At the r2SCAN meta-GGA level, the (201) surface of Sr17Cu18AuP18 (C2) shows a surface energy of 0.97 J/m2.
At the r2SCAN meta-GGA level, InBe15Si16As32 (I-4) shows a formation enthalpy of -0.27 eV/atom.
At the RPBE level, a (001)-oriented Pt2YSi2 surface (P4/nmm) (slab: large) shows a RPBE-calculated adsorption energy E_ads for OH of -1.58 eV, a RPBE-calculated adsorption energy E_ads for OOH of 2.58 eV and a RPBE adsorption energy difference (OH minus OOH) of -4.164 eV.
According to r2SCAN meta-GGA, GaBeCuSe3 (Cc) has a V/N of 20.2 Å³/atom.